Crystal & Symmetry & System & Functional & Remark & Result \\
\hline
C$_{10}$H$_{12}$P$_2$O$_4$ & P$\bar{1}$ & at 1 GPa & DFT (LDA) & - & computed minimum vertical band gap 3.538 eV \\
Cu$_2$GeP$_2$ & I$\bar{4}$2d & - & mBEEF & - & computed bandgap energy 0.00 eV \\
La$_2$PbI$_2$ & R$\bar{3}$m & +1% biaxial strain in the (001) plane, other dimensions held & M05-2X & - & computed minimum vertical band gap 3.129 eV; median optical transition energy E$_{med}$ 6.122 eV \\
ZrMn$_2$Cd$_3$ & P4/mmm & - & optB88-vdW & - & mean density of states in a window of roughly ±0.4 eV centred on E$_F$ 0.765 states/eV per atom; highest spin magnetic moment among all atomic sites 3.612 μB \\
Ge$_6$H$_{16}$O$_4$P$_2$ & P$\bar{1}$ & - & vdW-DF-cx & doubtful: it includes the strain energy of another functional's geometry & formation enthalpy -0.33 eV per atom \\
UFeAs$_2$ & P4/nmm & - & PBEsol+SOC & doubtful & net magnetic moment μ 0.01 μ_B/atom \\
Pd$_3$Cd & Pm$\bar{3}$m & - & DFT (LDA) & - & mean density of states in a window of roughly ±0.2 eV centred on E$_F$ 0.905 states/eV per atom \\
VPt$_2$S$_4$Te$_2$ & C2/m & - & DFT (LDA) & - & net magnetic moment μ 0.14 μ_B/atom \\
Mn$_5$CoIn$_6$ & Immm & - & SevenNet-0 (machine-learned potential) & - & atomic volume 19.5 Å^3/atom \\
LiBSe$_2$ & I$\bar{4}$2d & -1% uniaxial strain along [001] & DD-r²SCANH & - & computed bandgap energy 3.26 eV \\
Pb4SSe2Te & R-3m & R3m order with 40% unlike pairs & DFT (PBEsol) & - & atomic volume 28.9 Å^3/atom \\
BaPd2Te4 & P21/m & - & MACE-MPA-0 (machine-learned potential) & - & formation enthalpy -0.70 eV per atom \\